| compound | symmetry | system | theory | result |
|---|---|---|---|---|
| Na1 Se2 Ta1 | #194 | - | r²SCAN+rVV10 | bulk modulus B 75 GPa |
| F6 Li2 O16 Si1 W4 Zn4 | #12 | - | r²SCANh | εs 13 |
| Al2 Mg2 S5 | #164 | temperature: 300 | r²SCAN+rVV10 | r2SCAN BTE lattice thermal conductivity along c at 300 K 1.46 W/m·K |
| Ag1 In2 Na1 Se4 | #10 | - | phonons at Γ and the response to a field (r²SCAN+rVV10) | static dielectric constant used in AMSET 24.2; effective POP energy 20 meV |
| PtSn3Se4S4 | P-3m1 | - | HSE06 hybrid DFT | theoretical band gap Eg 0.8 eV |
| Pt1 S1 Si1 | #29 | - | Meep, on r²SCAN+rVV10 with the gap of HSE06 | WGP ER (λ = 248 nm) 35.2 dB; wire-grid transmittance T at λ = 248 nm 47 % |
| copper(II) niobate | #14 | - | HSE06, on the structure from r²SCAN+U | optical permittivity ε_opt 5.12 |
| Mo3 Si3 Tc2 | #69 | - | anisotropic Eliashberg theory in r²SCAN | anisotropic Eliashberg Tc (r2SCAN, with any spin-orbit correction) 8.8 K |